First-principles data

LDA predicts that the InBi (001) surface [P4/nmm, no. 129] (4.9 Å film) (remark: doubtful: it includes the strain energy of another functional's geometry) has a surface energy of 0.37 J/m².
RPBE gives the Al (001) surface (10.1 Å film) a surface energy of 0.89 J/m². When Al (Fm-3m) is measured, the mean surface energy is 1.14 J/m² (in ultra high vacuum or helium).
SCAN predicts that the (11-20) surface of Si2CGe [P3m1] (10.3 Å film) (remark: doubtful: it includes the strain energy of another functional's geometry) has a surface energy of 0.26 J/m².
GGA-PBE gives the (100) surface of RuCoNiCu [I-4m2] (3.6 Å film) (remark: doubtful: it includes the strain energy of another functional's geometry) a surface energy of 2.08 J/m².
r2SCAN+rVV10 predicts that the (110) surface of Heusler MnNi2Sb [Fm-3m] (4.2 Å film) (remark: doubtful: it includes the strain energy of another functional's geometry) has a surface energy of 1.24 J/m².
GGA-PBE predicts that the alpha-LiGaO2 (11-20) surface [R-3m, no. 166] (4.4 Å film) (remark: doubtful: it includes the strain energy of another functional's geometry) has a surface energy of 1.52 J/m².
LDA gives the (0001) surface of hcp Ru [P63/mmc] (8.6 Å film) (remark: doubtful: it includes the strain energy of another functional's geometry) a surface energy of 3.39 J/m².
GGA-PBEsol gives the (111) surface of W [Im-3m] (14.6 Å film) a surface energy of 3.84 J/m². In experiments on W (bcc, Im-3m), the mean surface energy is 2.8 J/m².
r2SCAN+D3(BJ) gives the ilmenite-type KSbO3 (10-11) surface (13.6 Å film) (remark: doubtful: it includes the strain energy of another functional's geometry) a surface energy of 0.90 J/m².
WC predicts that the ordered Ta0.5Nb0.5 (110) surface [Pm-3m, no. 221] (7.0 Å film) (remark: doubtful: it includes the strain energy of another functional's geometry) has a surface energy of 2.42 J/m².
GGA-PBEsol gives the ScAlCTe (11-20) surface [R3m, no. 160] (15.2 Å film) a surface energy of 0.59 J/m².
GGA-PBE predicts that the (110) surface of CsCl-type CsBr [Pm-3m] (9.0 Å film) (remark: doubtful: it includes the strain energy of another functional's geometry) has a surface energy of 0.11 J/m².
MACE-MPA-0 (machine-learned potential) predicts that the ordered Ge0.5Si0.5O2 (100) surface [Cmmm, no. 65] (12.1 Å film) has a surface energy of 1.09 J/m².
GGA-PBEsol gives the A-La2O3 (0001) surface (18.1 Å film) a surface energy of 0.77 J/m².
r²SCAN gives the ordered Sc0.5In0.5N (110) surface [P4/mmm, no. 123] (11.4 Å film) (remark: doubtful: it includes the strain energy of another functional's geometry) a surface energy of 1.08 J/m².
AM05 gives the AgCuIn4 (100) surface [I422, no. 97] (13.5 Å film) (remark: doubtful: it includes the strain energy of another functional's geometry) a surface energy of 0.72 J/m².